Q: What does optB86b-vdW give for AgMnAlTe3 (P1)?
A: The net spin moment is 0.00 Bohr magnetons per atom.

Q: What does optB88-vdW give for trigonal SrRuTeO$_{6}$ (P312) (at 10 GPa)?
A: The net spin moment is 0.22 Bohr magnetons per atom.

Q: What does HSE06 give for tetragonal NiPt$_{5}$Fe$_{2}$ (I4/mmm) ((001) biaxial strain, ε = -3.6%)?
A: The net spin moment is 1.35 Bohr magnetons per atom.

Task: estimate the GAM result for rhombohedral Nb$_{3}$Co$_{4}$Zn (R-3m).
Answer: net spin moment 0.63 Bohr magnetons per atom

Q: What does PBEsol+SOC give for Sr2Cr3As2O2 (I-4m2)?
A: The net spin moment is 0.36 Bohr magnetons per atom.

Q: What does TPSS give for Pt2FePd5 (I4/mmm)?
A: The net spin moment is 0.67 Bohr magnetons per atom.

Task: estimate the TM result for L12 Pt$_{3}$Fe (Pm-3m).
Answer: net spin moment 1.11 Bohr magnetons per atom
Experiment gives Pt3Fe (disordered, Fm-3m) a saturation moment per atom of 1 μB (disordered by plastic deformation, 24.9 at.% Fe).

Q: What does HSE06 give for cubic HfFe$_{5}$ (F-43m) (at 7.5 GPa)?
A: The net spin moment is 2.04 Bohr magnetons per atom.